{"compound": "Ti3Ni3Ge2Si", "space_group": "Imm2, #44", "method": "GGA-PBEsol", "remark": "doubtful", "electron band mass [m₀]": 0.88}
{"compound": "Sr2Ca2AsBiO", "space_group": "I4mm", "system": "+3% biaxial strain in the (110) plane, other dimensions held", "method": "GGA-PBEsol", "electron band mass [m₀]": 0.21}
{"compound": "C4Br2F6Te", "space_group": "C2/c, #15", "system": "3 GPa", "method": "rVV10", "electron band mass [m₀]": 3.40}
{"compound": "C12H14Cl2N2O8", "space_group": "P-1, #2", "method": "mTASK", "remark": "doubtful", "electron band mass [m₀]": 2.10}
{"compound": "Hf3Zr2SSe9", "space_group": "P3m1, #156", "method": "rev-vdW-DF2", "remark": "doubtful: the gap is so narrow that the bands may be inverted", "electron band mass [m₀]": 0.43}
{"compound": "Rb2Cu2TiS4", "space_group": "P42/mcm", "system": "+0.5% biaxial strain in the (001) plane", "method": "GGA-PBEsol", "electron band mass [m₀]": 0.83}
{"compound": "Cd3Zn3Se5Te", "space_group": "P3m1, #156", "system": "(0001)-plane biaxial strain: +1.6%", "method": "r²SCAN", "electron band mass [m₀]": 0.11}
{"compound": "C18H10I2N2", "space_group": "P21/c", "method": "HSE06+D3", "remark": "doubtful: two programs disagree under rVV10", "electron band mass [m₀]": 2.93}
{"compound": "Ba2Ca4Si3GeO14", "space_group": "Pm, #6", "method": "r²SCAN", "electron band mass [m₀]": 0.48}
{"compound": "SrScAgTe3", "space_group": "C2/m", "method": "optPBE-vdW", "electron band mass [m₀]": 0.49}
{"compound": "P4Se2S3", "space_group": "C2/c, #15", "method": "r²SCAN+D3(BJ)", "electron band mass [m₀]": 0.53}
{"compound": "Sr2NCl", "space_group": "R-3m, #166", "method": "GGA-PBEsol", "electron band mass [m₀]": 0.53}
{"compound": "Ca6HfS8", "space_group": "Fm-3m, #225", "system": "uniaxial [111] strain of +1.5%", "method": "r²SCAN", "electron band mass [m₀]": 0.57}
{"compound": "Rb3SbF6", "space_group": "R3, #146", "system": "+2% biaxial strain parallel to (0001), zero out-of-plane strain", "method": "PBEsol+D3(BJ)", "remark": "doubtful", "electron band mass [m₀]": 2.01}
{"compound": "SiH3F", "space_group": "P21/c, #14", "method": "rVV10", "electron band mass [m₀]": 0.79}
{"compound": "Pb2Sn6Se7S", "space_group": "Cm", "system": "+2% biaxial strain in the (010) plane, other dimensions held", "method": "r²SCAN+rVV10", "electron band mass [m₀]": 0.21}
{"compound": "CsCuF6", "space_group": "R-3, #148", "system": "+1.5% biaxial strain parallel to (10-10), zero out-of-plane strain", "method": "HSE", "electron band mass [m₀]": 3.65}
{"compound": "KMnCl3", "space_group": "Pm-3m", "system": "at 2 GPa", "method": "SCAN", "remark": "doubtful", "electron band mass [m₀]": 2.70}
{"compound": "KNaBeGeBr6", "space_group": "R3, #146", "system": "in the KNaBeGeCl6 lattice", "method": "r²SCAN", "electron band mass [m₀]": 0.99}
{"compound": "C14H12O8S4", "space_group": "P-1, #2", "system": "uniaxial [100] strain of +1.2%", "method": "rVV10", "remark": "doubtful", "electron band mass [m₀]": 3.32}
{"compound": "C2H9N4Se4P", "space_group": "Cc, #9", "method": "HISS", "electron band mass [m₀]": 1.55}
{"compound": "half-Heusler TiPtGe", "space_group": "F-43m", "system": "+3.6% shear strain between [001] and [110]", "method": "GGA-PBEsol", "remark": "doubtful", "electron band mass [m₀]": 0.55}
{"compound": "Ti2PdS6", "space_group": "P-1, #2", "method": "MS-B86bl", "electron band mass [m₀]": 0.32}
{"compound": "LaAlP2O6", "space_group": "R-3m", "system": "at 15 GPa", "method": "r²SCAN+D4", "remark": "doubtful", "electron band mass [m₀]": 2.79}
{"compound": "ordered AlAs0.8Sb0.2", "space_group": "Imm2, #44", "method": "r²SCAN", "electron band mass [m₀]": 0.32}
{"compound": "CN2OSe2", "space_group": "P212121", "system": "at 1 GPa", "method": "r²SCAN+D3(BJ)", "electron band mass [m₀]": 1.19}
{"compound": "BePb4SSe4", "space_group": "I4/m, #87", "method": "GGA-PBEsol", "electron band mass [m₀]": 0.20}
{"compound": "Ca3Ni2O6", "space_group": "R-3c, #167", "method": "GGA-PBEsol", "remark": "doubtful", "electron band mass [m₀]": 2.18}
{"compound": "Li2CN2", "space_group": "I4/mmm, #139", "method": "r²SCAN", "electron band mass [m₀]": 0.73}
{"compound": "2H-YCuO2", "space_group": "P63/mmc", "system": "+2.4% biaxial strain in the (10-10) plane", "method": "MVS", "electron band mass [m₀]": 0.72}
{"compound": "K2HgSiTe4", "space_group": "I-42m, #121", "method": "MVS", "electron band mass [m₀]": 0.38}
{"compound": "C14H12F12I2N2", "space_group": "P-1, #2", "system": "2 GPa", "method": "HSE06+D3(BJ)", "remark": "doubtful", "electron band mass [m₀]": 4.64}